First-principles data

PBE+D3(BJ) run on hexagonal NbWS4 in P-6m2, hexagonal, +0.5% isotropic strain within the (0001) plane finished: ε⊥ (normal to the (0001) plane) = -0.103 %
PBEsol run on MgZn3O4 in P3m1, -2.4% biaxial strain in the (0001) plane finished: ε⊥ (normal to the (0001) plane) = 2.420 %
PBEsol run on trigonal Mg3Se2Te in P3m1, trigonal, +1.5% isotropic strain within the (0001) plane finished: ε⊥ (normal to the (0001) plane) = -1.598 %
PBEsol run on rhombohedral La2TiFeO6 in R-3, rhombohedral, +2% isotropic strain within the (0001) plane finished: ε⊥ (normal to the (0001) plane) = -1.920 %
PBEsol run on rhombohedral PbZnSe2 in R-3m, rhombohedral, -2.4% isotropic strain within the (0001) plane finished: ε⊥ (normal to the (0001) plane) = 2.335 %
PBE run on rhombohedral ZrTa4C5 in R-3m, rhombohedral, -2% isotropic strain within the (0001) plane finished: ε⊥ (normal to the (0001) plane) = 1.414 %
PBE+D3(BJ) run on hexagonal Mo2SSe3 in P-6m2, hexagonal, +1.5% isotropic strain within the (0001) plane finished: ε⊥ (normal to the (0001) plane) = -0.579 %
LDA run on rhombohedral CoBi2GeO6 in R3, rhombohedral, -1.5% isotropic strain within the (0001) plane finished: ε⊥ (normal to the (0001) plane) = 1.749 %
PBE run on rhombohedral TaNbFe4In2 in R-3m, rhombohedral, +1.2% isotropic strain within the (0001) plane finished: ε⊥ (normal to the (0001) plane) = -0.838 %
PBEsol run on ZrC in P63mc, -2% biaxial strain in the (0001) plane finished: ε⊥ (normal to the (0001) plane) = 3.227 %
PBE+D3(BJ) run on trigonal TaWSSe3 in P3m1, trigonal, +0.75% isotropic strain within the (0001) plane finished: ε⊥ (normal to the (0001) plane) = -0.214 %
PBEsol run on rhombohedral Ag2TaNbO6 in R3, rhombohedral, +4.5% isotropic strain within the (0001) plane finished: ε⊥ (normal to the (0001) plane) = -4.596 %
PBEsol run on Cd2SSe in P3m1, -1.5% biaxial strain in the (0001) plane finished: ε⊥ (normal to the (0001) plane) = 1.376 %
PBEsol run on L11 PtPd, -3% isotropic strain within the (0001) plane finished: ε⊥ (normal to the (0001) plane) = 3.285 %
PBEsol run on hexagonal HfZrN2 in P-6m2, hexagonal, -1% isotropic strain within the (0001) plane finished: ε⊥ (normal to the (0001) plane) = 0.513 %
PBE run on Fe3CdSn in R3m, +0.75% biaxial strain in the (0001) plane finished: ε⊥ (normal to the (0001) plane) = -0.364 %
PBE run on trigonal SnSi3 in P3m1, trigonal, +1.6% isotropic strain within the (0001) plane finished: ε⊥ (normal to the (0001) plane) = -0.532 %
PBE run on Cs4HgCdTe2 in R-3m, -2% biaxial strain in the (0001) plane finished: ε⊥ (normal to the (0001) plane) = 1.106 %
PBE run on hexagonal NiCo2SiGe in P-6m2, hexagonal, +1.5% isotropic strain within the (0001) plane finished: ε⊥ (normal to the (0001) plane) = -0.877 %
PBEsol run on wurtzite InSb in P63mc, -0.5% biaxial strain in the (0001) plane finished: ε⊥ (normal to the (0001) plane) = 0.266 %
PBE run on rhombohedral Li16Nb2N8O in R-3, rhombohedral, -1.6% isotropic strain within the (0001) plane finished: ε⊥ (normal to the (0001) plane) = 1.458 %
PBEsol run on hexagonal YRu3Si2 in P6/mmm, hexagonal, -1% isotropic strain within the (0001) plane finished: ε⊥ (normal to the (0001) plane) = 1.087 %
PBEsol run on alpha2-Ti3Ga, -0.75% isotropic strain within the (0001) plane finished: ε⊥ (normal to the (0001) plane) = 0.429 %
PBEsol run on trigonal SnGe7 in P3m1, trigonal, +1.5% isotropic strain within the (0001) plane finished: ε⊥ (normal to the (0001) plane) = -0.589 %
PBEsol run on Sc2AlBiO6 in R3, +2% biaxial strain in the (0001) plane finished: ε⊥ (normal to the (0001) plane) = -1.770 %
PBE run on rhombohedral CoNi3Si4 in R3, rhombohedral, +2% isotropic strain within the (0001) plane finished: ε⊥ (normal to the (0001) plane) = -1.788 %
PBE run on hexagonal NbMo3N4 in P-6m2, hexagonal, +0.5% isotropic strain within the (0001) plane finished: ε⊥ (normal to the (0001) plane) = -0.263 %
rev-vdW-DF2 run on rhombohedral Ge2Bi2Te5 in R3m, rhombohedral, -1% isotropic strain within the (0001) plane finished: ε⊥ (normal to the (0001) plane) = 0.868 %
LDA run on hexagonal CsK2 in P6_3/mmc, hexagonal, -1% isotropic strain within the (0001) plane finished: ε⊥ (normal to the (0001) plane) = 0.698 %
PBEsol run on rhombohedral GeSb2Te4 in R-3m, rhombohedral, -1.2% isotropic strain within the (0001) plane finished: ε⊥ (normal to the (0001) plane) = 1.406 %
PBE+D3(BJ) run on trigonal Hg2Sb2Te5 in P-3m1, trigonal, +1% isotropic strain within the (0001) plane finished: ε⊥ (normal to the (0001) plane) = -1.392 %
PBE+D3(BJ) run on trigonal LiTi3S6 in P-3m1, trigonal, +1% isotropic strain within the (0001) plane finished: ε⊥ (normal to the (0001) plane) = -0.388 %